With r2SCAN, we obtain for ScPd$_2$Zn in Fm-3m, #225 a plasma energy of 6.71 eV, an RMS Fermi velocity of 6.98 ×10⁵ m/s and a product of resistivity and mean free path of 7.88 ×10⁻¹⁶ Ω m².

With r2SCAN, we obtain for SrCuSn in P-6m2, #187 a plasma energy of 4.59 eV, an RMS Fermi velocity of 7.13 ×10⁵ m/s, a product of resistivity and mean free path of 17.3 ×10⁻¹⁶ Ω m², a lowest free-carrier plasma energy of 4.17 eV, a maximum plasma frequency of 5.33 eV and a best-axis ρλ of 12.4 ×10⁻¹⁶ Ω m².

With r2SCAN, we obtain for Ti$_4$GeSbN$_2$ in P-6m2, #187 a plasma energy of 4.74 eV, an RMS Fermi velocity of 3.76 ×10⁵ m/s, a product of resistivity and mean free path of 9.79 ×10⁻¹⁶ Ω m², a lowest free-carrier plasma energy of 3.16 eV, a maximum plasma frequency of 5.35 eV and a best-axis ρλ of 7.57 ×10⁻¹⁶ Ω m².

Calculations on La$_4$SiSbSe$_2$ in P2/m, #10 with r2SCAN+rVV10 yield a plasma energy of 3.19 eV, an RMS Fermi velocity of 6.49 ×10⁵ m/s, a product of resistivity and mean free path of 31.5 ×10⁻¹⁶ Ω m², a lowest free-carrier plasma energy of 3.12 eV, a maximum plasma frequency of 3.27 eV and a best-axis ρλ of 30.3 ×10⁻¹⁶ Ω m².

With r2SCAN, we obtain for CaPtZn in P6$_3$/mmc, #194 a plasma energy of 5.67 eV, an RMS Fermi velocity of 8.52 ×10⁵ m/s, a product of resistivity and mean free path of 13.6 ×10⁻¹⁶ Ω m², a lowest free-carrier plasma energy of 4.48 eV, a maximum plasma frequency of 6.18 eV and a best-axis ρλ of 11.7 ×10⁻¹⁶ Ω m².

Calculations on ThAsTe in P4/nmm with r2SCAN+rVV10 yield a plasma energy of 4.42 eV, an RMS Fermi velocity of 9.03 ×10⁵ m/s, a product of resistivity and mean free path of 23.6 ×10⁻¹⁶ Ω m², a lowest free-carrier plasma energy of 0.83 eV, a maximum plasma frequency of 5.38 eV and a best-axis ρλ of 16.0 ×10⁻¹⁶ Ω m².

Calculations on Ti$_5$Co$_6$Ga in Immm, #71 with r2SCAN yield a plasma energy of 2.55 eV, an RMS Fermi velocity of 2.76 ×10⁵ m/s, a product of resistivity and mean free path of 22.7 ×10⁻¹⁶ Ω m², a lowest free-carrier plasma energy of 2.21 eV, a maximum plasma frequency of 2.95 eV and a best-axis ρλ of 18.4 ×10⁻¹⁶ Ω m².

With r2SCAN, we obtain for Sr$_3$Ag$_3$Au$_2$ in Cmcm, #63 a plasma energy of 3.25 eV, an RMS Fermi velocity of 5.49 ×10⁵ m/s, a product of resistivity and mean free path of 27.5 ×10⁻¹⁶ Ω m², a lowest free-carrier plasma energy of 2.76 eV, a maximum plasma frequency of 3.47 eV and a best-axis ρλ of 23.0 ×10⁻¹⁶ Ω m².